Computed values

At the r²SCAN+rVV10 with HSE06 band edges level, AlInAs2 (001) [P-4m2] [zincblende (100)] on PrOBr (001) [P4/nmm] (remark: 4f levels left out) shows a valence band step from PrOBr to AlInAs2 of 3.04 eV and a conduction band step from PrOBr to AlInAs2 of -0.937 eV.

At the r²SCAN+rVV10 level, a Li3PO4 (101) [Pnma]/LiRhO2 (10-14) [R-3m] junction shows a W_sep of 1.19 J m-2, a shortest nearest-neighbor distance across the interface of 1.89 Å and an interface dipole potential of -0.468 eV.

At the r²SCAN+rVV10 with HSE06 band edges level, MgSiN2 (010) [Pna21] on AlN (11-20) [P63mc] shows a valence band step from AlN to MgSiN2 of -0.134 eV and a conduction band step from AlN to MgSiN2 of -0.191 eV.

According to r²SCAN+rVV10, a LaOBr (001) [P4/nmm]/Mg3NF3 (100) [Pm-3m] junction has a W_sep of 0.403 J m-2, a shortest nearest-neighbor distance across the interface of 2.78 Å and an interface dipole potential of -0.533 eV.

At the r²SCAN+rVV10 level, a ZrNi3 (10-10) [P63/mmc]/Si3N4 (10-10) [P63/m] junction shows a shortest nearest-neighbor distance across the interface of 2.05 Å and an interface dipole potential of -1.45 eV.

At the DFT-r2SCAN level, LaIrSiO (P4/nmm) shows an incompressibility of 106 GPa.

At the r²SCAN+rVV10 with HSE06 band edges level, a film of Cu (110) [Fm-3m] on AlSb (110) [F-43m] (remark: this method failed a lab check: a barrier's change between two metals on one substrate) shows an n-type Schottky barrier of 0.879 eV and a p-type Schottky barrier of 0.675 eV. As measured, Cu on AlSb has a Schottky barrier for holes of 0.44 eV (p-type).

According to r²SCAN+rVV10 with HSE06 band edges, LiCl (100) [Fm-3m] on ScAlN2 (100) [Pmc21] [wurtzite (11-20)], coincidence cell 3 has a valence band step from ScAlN2 to LiCl of -3.59 eV and a conduction band step from ScAlN2 to LiCl of 0.0969 eV.

At the DFT-r2SCAN level, Hf2Nb4SnC2P3 (P-6m2) shows an incompressibility of 181 GPa.

At the r²SCAN+rVV10 level, a TiO2 (110) [P42/mnm]/ScVO4 (101) [I41/amd] junction, coincidence cell 3 shows a W_sep of 0.745 J m-2, a shortest nearest-neighbor distance across the interface of 1.91 Å and an interface dipole potential of 0.745 eV.

At the HSE06 + spin-orbit coupling level, an InxGa1−xAs (x = 0.375)/AlAs heterostructure, (001) orientation, at the in-plane lattice constant of In0.125Al0.875As shows a conduction band step from In0.375Ga0.625As to AlAs of 0.487 eV, a valence band step from AlAs to In0.375Ga0.625As of 0.638 eV, a calculated energy gap of In0.375Ga0.625As of 0.788 eV and a calculated energy gap of AlAs of 1.91 eV.

According to HSE06 + spin-orbit coupling, an InxAl1−xP (x = 0.625)/ZnSe1−xTex (x = 0.75) heterostructure, (110) orientation, at the in-plane lattice constant of In0.4375Ga0.5625As has a valence band step from ZnSe0.25Te0.75 to In0.625Al0.375P of -0.468 eV, a calculated energy gap of In0.625Al0.375P of 1.92 eV and a calculated energy gap of ZnSe0.25Te0.75 of 1.89 eV.

At the HSE06 + spin-orbit coupling level, In0.4375Ga0.5625As0.625P0.375/In0.4375Al0.375Ga0.1875P on GaAs(001) shows a valence band step from In0.4375Al0.375Ga0.1875P to In0.4375Ga0.5625As0.625P0.375 of 0.645 eV and a calculated energy gap of In0.4375Ga0.5625As0.625P0.375 of 1.20 eV.

At the DFT-r2SCAN level, V3Ge on Ge(001) shows an interface energy E_int of 1.04 J m-2.

At the r²SCAN+rVV10 level, a BaNbO3 (100) [Pm-3m]/SrHfO3 (010) [Pnma] junction shows a shortest nearest-neighbor distance across the interface of 2.03 Å and an interface dipole potential of 1.66 eV.

At the r²SCAN+rVV10 level, a NaBr (100) [Fm-3m]/ZnIn2Se4 (001) [I-4] junction, coincidence cell 2 shows a W_sep of 0.446 J m-2, a shortest nearest-neighbor distance across the interface of 2.84 Å and an interface dipole potential of -0.765 eV.

According to r²SCAN+rVV10 with HSE06 band edges, P63/mmc BN(0001) on F-43m CdTe(110) has a valence band step from CdTe to BN of -1.40 eV and a conduction band step from CdTe to BN of 2.83 eV.

At the DFT-r2SCAN level, Ti2Ta5V2Ge3C6 (P63/mmc) shows a total magnetic moment per atom of 0.00 μB/atom.

According to r²SCAN+rVV10, a CuAl2 (110) [I4/mcm]/K2Te (111) [Fm-3m] junction (remark: this method failed a lab check: work of separation) has a W_sep of 0.382 J m-2.

At the DFT-r2SCAN level, orthorhombic CaPbO3 shows a total magnetic moment per atom of 0.00 μB/atom.

At the HSE06 + spin-orbit coupling level, a GaAs1−xSbx (x = 0.625)/InxAl1−xAs (x = 0.1875) heterostructure, (001) orientation, at the in-plane lattice constant of InP shows a conduction band step from GaAs0.375Sb0.625 to In0.1875Al0.8125As of 0.206 eV, a valence band step from In0.1875Al0.8125As to GaAs0.375Sb0.625 of 0.899 eV, a calculated energy gap of GaAs0.375Sb0.625 of 0.648 eV and a calculated energy gap of In0.1875Al0.8125As of 1.75 eV.

According to DFT-r2SCAN, SrHfO3 (Pnma) has a total magnetic moment per atom of 0.00 μB/atom.

At the DFT-r2SCAN level, epsilon-NiIn (P6/mmm) shows an energy liberated by reaction with solid Al of 1.13 eV per Al atom and a first-step aluminum uptake by weight of starting material of 5.2 %.

At the r²SCAN+rVV10 level, Fm-3m LiF(100) on Pm-3m CsPbCl3(100) shows a W_sep of 0.303 J m-2, a shortest nearest-neighbor distance across the interface of 2.83 Å and an interface dipole potential of -0.0903 eV.